At the rev-vdW-DF2 level, nitrogen substituted for one aluminum atom 2.7 Å beneath the aluminum-terminated (110) surface of gamma TiAl (indices of the four-atom cell, N relaxes off the site) (remark: metastable, as a structure with a displaced host atom lies lower) shows a height of N above the clean surface's top atoms of -2.71 Å, a displacement of N from the lattice site of 2.13 Å, a distance from N to the nearest Al of 2.00 Å, a distance from N to the nearest Ti of 2.01 Å, a Bader charge of N of -1.89 e and a largest displacement of a host atom of 0.11 Å.

According to ωB97M-V/C-PCM//B3LYP-D4 with no outer waters and a literature proton hydration energy, the aqueous equilibrium [In(C3H4N2)(H2O)5]³⁺ ⇌ [In(C3H4N2)(OH)(H2O)4]²⁺ + H⁺ (ligand, in any protonation state: imidazole) (remark: the same calculation in ωB97M-V/SMD missed its lab check) has a pKa at 25 °C of -6.4.

At the HSE06+rVV10 on r²SCAN+rVV10 geometries level, one Hf atom on free-standing monolayer 1T-PtSe2 with two Se vacancies, one in each face and as close as they can be (remark: the same calculation in r2SCAN+rVV10 missed its lab check; a lower state that displaces an atom of the sheet isn't counted) shows a binding energy (at its deepest site, against the free atom, positive if bound) of 8.52 eV.

According to PBEsol on HSE06 geometries, a N-site vacancy (V_N) in h-BN (at the measured lattice, charge 0, spin 1/2, about Cs symmetry, nucleus: N with 3 B at 1.44 to 1.45 Å, 3.94 Å from the atom with the most spin, mean of 2 alike) has an isotropic ¹⁴N hyperfine coupling a of 0.75 MHz, an axial ¹⁴N hyperfine coupling b (A∥ = a + 2b) of 0.25 MHz, a quadrupole coupling eQVzz/h of ¹⁴N of 0.15 MHz and a net spin on the atom (in its Voronoi cell) of 0.005 electrons.

According to r2SCAN meta-GGA, W-doped Σ7 (321)[-111] symmetric tilt grain boundary in bcc Mo (substituting for Mo 0.8 Å from the boundary plane, one solute atom per 0.93 nm²) (remark: this method missed its lab check) has a segregation energy from a substitutional site in bulk Mo (negative if bound) of 0.07 eV.

At the DFT-LDA level, SrZrO3 perovskite ((001) film at +1% biaxial strain, space group Pnma, pseudocubic axes a ≤ b, single domain at 0 K and fixed strain) (remark: not checked against measurements) shows a mean static permittivity of 34.9, a static permittivity normal to the film of 33.1, a static permittivity along a of 35.8, a static permittivity along b of 35.8 and a static permittivity along c of 33.1.

According to PBEsol ΔSCF on r²SCAN geometries, N on S's site next to a vacancy of S in 2H-WS2 (P63/mmc) (2H polytype, at the measured lattice, charge -1, atom: N with 3 W at 1.99 to 2.05 Å, part of the defect) (remark: such values missed their lab check) has a core-level N 1s binding-energy shift (relative to N on S's site at charge -1) of 0.13 eV.

According to rev-vdW-DF2//r²SCAN+rVV10, the reaction Ru(tmm)(CO)3 → Ru(tmm)(CO)2* + CO (Ru(tmm)(CO)3 = tricarbonyl(trimethylenemethane)ruthenium) at a full inhibitor layer of acetic acid (bound by AcOH + OH* → C2H3O2* + H2O; 4.1 per nm²) on amorphous MoO3 with 4.1 × 10¹⁴ OH/cm² (model of Mo native oxide) (1.46 nm² cell) (remark: not checked against measurements; from a constrained structure, not a true saddle; one patch of a glass that a learned potential made; the reference layer relaxed to a lower form) has a transition-state energy (relative to the separated reactants) of 1.24 eV and a shift of the transition-state energy by the inhibitor (inhibited less uninhibited surface, each at its best site) of 0.03 eV.

At the TASK on r²SCAN geometries level, SiGe (space group F-43m) doped with 7.3×10²⁰ cm⁻³ Al occupying 3.12% of the Ge sublattice (ordered alloy, periodic array of neutral dopants, at the undoped r2SCAN lattice, no spin-orbit coupling) (remark: the same calculation in HSE06 missed its lab check) shows an optical effective mass (undoped host with as many holes in rigid bands) of 0.293 m_e and a unscreened plasma energy (undoped host with as many holes in rigid bands) of 1.86 eV.

According to scalar-relativistic CCSD(T), a pair of neutral Be and K atoms in vacuum (lowest electronic state found, spin-unrestricted) (remark: unlike r2SCAN's) has a net number of unpaired spins (1.6 Å apart) of 1.

At the HSE06 hybrid DFT level, O vacancy in amorphous In–Ga–Zn–O with a cation ratio In:Ga:Zn of 1:3:2 (mean over 4 sites with 3 Ga around the O site) (remark: a learned potential made the glass; probably too shallow; leaves out levels buried in the valence band) shows a filled Kohn-Sham defect level relative to the conduction band minimum (charge 0) of -1.96 eV.

At the HSE06-D3(BJ)//r²SCAN+rVV10 with a ωB97M-V cluster correction level, the etch step (*O)SiF3 + H2S(g) → *OH + SiF3(SH)(g) (H2S breaking the last Si-O back bond; once the site has reacted with 1 HF) on α-quartz SiO2(0001) with a silanol number of 9.7 OH/nm² (all geminal) (1.44 nm² cell) (remark: r2SCAN+rVV10 missed its lab check on barriers) shows an activation barrier (from the adsorbed state) of 2.09 eV, a transition-state energy (relative to the separated reactants) of 1.65 eV and a reverse barrier (from the adsorbed products) of 1.33 eV.

At the DFT-LDA level, monoclinic (P21/c) Hf0.5Zr0.5O2 with Ca on 6.25% of the cation sites and W on 6.25% of the cation sites (stress-free, one quasi-random Hf14Zr14Ca2W2O64 cell) (remark: not checked against measurements) shows an energy relative to the polar Pca21 phase of -33.5 meV per formula unit.

According to r2SCAN meta-GGA, an O atom (bonded to 2 In and 1 Ga at 1.84 to 2.19 Å) in amorphous ternary oxide containing indium and gallium in a mole ratio of 1 to 2 (defect-free, quenched sample 2) (remark: such values missed their lab check; a learned potential made the glass) has a quadrupole coupling C_Q of ¹⁷O of 4.90 MHz and a field-gradient asymmetry η of 0.23.

According to LAK on r²SCAN geometries, a Ga atom (bonded to 4 O; 2.83 Å from the defect) at interstitial H (charge -1; as a hydroxyl; nearest metals Zn at 2.5 Å, Zn at 2.6 Å, Zn at 2.7 Å, Ga at 2.8 Å and Ga at 2.8 Å) in a-InGaZnO (In:Ga:Zn = 1:3:6) (remark: such values missed their lab check; a learned potential made the glass; metals trap two of the electrons, and in HSE06 such forms are almost never as stable as charge +1) has a quadrupole coupling C_Q of ⁷¹Ga of 11.4 MHz.

At the r²SCAN+rVV10//rev-vdW-DF2 level, Ta(N(CH3)2)3 adsorbed on Si-terminated TaSi2(10-12) (remark: the same calculation in rev-vdW-DF2 missed its lab check) shows a formation energy (against Ta(s), CH4(g), NH3(g) and H2(g)) of 2.91 eV.